Nb2Se, (100) film, about 14 Å thick, with Ta for the outermost Nb by optB88-vdW => work function φ 3.83 eV